formula, symmetry, system, method, remark, result
monoclinic Cu7Ni4Ti2VO14, "C2/m, No. 12", -, DFT (r2SCAN), -, bulk modulus 157 GPa
rhombohedral Hf2TiSnB4, "R-3m, No. 166", -, DFT (PBEsol), -, formation energy -0.87 eV/atom
stannite-type CuZn2GaSe4, -, temperature: 300, Boltzmann equation in the hybrid HSE06, -, "mean lattice thermal conductivity at 300 K by the Boltzmann equation in HSE06 8.48 W/(m K); lattice thermal conductivity in its worst direction at 300 K by the Boltzmann equation in HSE06 8.10 W/(m K); ratio of the best direction's lattice thermal conductivity to the worst's at 300 K by the Boltzmann equation in HSE06 1.14; mean width of the phonons, as a share of their frequency, at 300 K by the Boltzmann equation in HSE06 1.43 %"
Ra2Sn, Fm-3m, (331) surface, DFT (r2SCAN), -, surface energy 0.38 J/m2
orthorhombic SnVF8, "Pmna, No. 53", -, r2SCAN+U+rVV10, -, volume 12.8 Å³/atom
tetragonal BaMnSnBi, "I4/mmm, No. 139", -, r2SCAN+rVV10, -, net magnetic moment 0.00 μB/atom
tetragonal HgIn4As5, "I-4, No. 82", gap: HSE06, "Meep, on r2SCAN", -, mask's difference in best focus between two pitches 10.4 nm; contrast of the mask's dense lines 92.5 %
Na3WSb3Te2O18, P3, -, r2SCAN+rVV10, -, density 5.94 g/cm³; energy above competing phases 36 meV/atom; cohesive energy 4.49 eV/atom
cubic YRh4Cd, "F-43m, No. 216", spin-orbit: if heavy, anisotropic Eliashberg theory in r2SCAN, -, "superconducting temperature by anisotropic Eliashberg theory in r2SCAN, with any correction for spin-orbit coupling 3.2 K"
Sc3Rh4Al, P4/mmm, spin-orbit: if heavy, isotropic Eliashberg theory in r2SCAN, -, "superconducting temperature by isotropic Eliashberg theory in r2SCAN, with any correction for spin-orbit coupling 0.0 K"
tetragonal Cs8Sb, "I4/m, No. 87", -, DFT (r2SCAN), -, width of the clear window above the lowest plasmon 0.00 eV; width of the hyperbolic range of photon energy 0.00 eV; chroma C* 26; lightness L* 49; redness a* 15; yellowness b* 21
cubic Sc3TiN4, "Pm-3m, No. 221", -, "r2SCAN, from the Fermi surface", -, mean plasma frequency 4.40 eV
Nd4Cd15S21, P31m, -, "r2SCAN with the gap of HSE06, with independent particles", -, film's extinction coefficient k at 193 nm 1.29; film's refractive index n at 193 nm 2.37
monoclinic BiNbO4, "P2/c, No. 13", -, DD-r2SCANH with spin-orbit coupling, -, excess of the least direct gap over the band gap by DD-r2SCANH 0.00 eV
monoclinic ThBeAs2, "P21/c, No. 14", -, DFT (r2SCAN), -, shear modulus 34 GPa; Young's modulus 88 GPa
orthorhombic TiTeO4, "Pna21, No. 33", -, DFT (r2SCAN), -, formation energy -2.10 eV/atom
tetragonal BeSiB2N4, "I-42m, No. 121", -, DFT (r2SCAN), -, density 3.39 g/cm³; energy above competing phases 175 meV/atom; cohesive energy 6.21 eV/atom
triclinic OsW2Te4, "P1, No. 1", -, r2SCAN's bands fitted to HSE06's (with spin-orbit coupling), -, "band gap of the bands used, in HSE06 with spin-orbit coupling 0.48 eV"
tetragonal Ti2Nb2Zn, "I4/mmm, No. 139", -, DFT (r2SCAN), -, net magnetic moment 0.00 μB/atom
tetragonal HgBeTe2(1 0 1) slab, "I-42d, No. 122", -, r2SCAN+rVV10, -, surface energy 0.55 J/m2
Cs2GaP, P-62m, -, hybrid DFT (HSE06), -, calculated band gap 0.00 eV
orthorhombic Co3P, "Cmcm, No. 63", -, DFT (r2SCAN), -, volume 11.2 Å³/atom
Mg4MnTe4S, I-4, (210) surface, r2SCAN+rVV10, -, ionization energy 5.77 eV
Ni4(AsO4)(PO4)F2, P21/c, -, r2SCAN+U, -, volume 11.1 Å³/atom
DyCu2P2, P-3m1, -, DFT (r2SCAN), -, density 6.98 g/cm³; energy above competing phases -17 meV/atom; states at Fermi level 0.44 per eV per atom
cubic RbKBi2O6(2 1 1) slab, "Fm-3m, No. 225", -, DFT (r2SCAN), -, work function 6.78 eV
tetragonal Mo3B2(1 1 0) slab, "P4/mbm, No. 127", -, DFT (r2SCAN), -, surface energy 3.20 J/m2
orthorhombic Al20Si4P15, "Pmma, No. 51", "wavelength: 555, thickness: 200", DFT (PBEsol), -, least plasma energy over polarisations 0.01 eV; ratio of the second-greatest to the greatest of the three principal plasma energies 0.91; reflectance at 555 nm 33 %; plasmonic quality −ε1/ε2 at 555 nm 0.00; lightness L* 63; redness a* -1
monoclinic Mg3TiVN5(1 0 -1) slab, "P21, No. 4", -, DFT (r2SCAN), -, surface energy 1.83 J/m2
hexagonal VO, "P63/mmc, No. 194", temperature: 300, DFT (r2SCAN), without scattering by spins, lattice thermal conductivity in its best direction at 300 K by the Boltzmann equation in r2SCAN 62.92 W/(m K); mean lattice thermal conductivity with one isotope of each element at 300 K by the Boltzmann equation in r2SCAN 61.86 W/(m K); lattice thermal conductivity along a at 300 K by the Boltzmann equation in r2SCAN 61.28 W/(m K); lattice thermal conductivity along b at 300 K by the Boltzmann equation in r2SCAN 61.28 W/(m K); lattice thermal conductivity along c at 300 K by the Boltzmann equation in r2SCAN 62.92 W/(m K)
orthorhombic Sc2TiB5, "Cmcm, No. 63", -, DFT (r2SCAN), -, shear modulus 203 GPa; Young's modulus 456 GPa
orthorhombic Mg2Ni4Cr3Mo3O24, "Amm2, No. 38", -, DFT (r2SCAN), -, net magnetic moment 0.00 μB/atom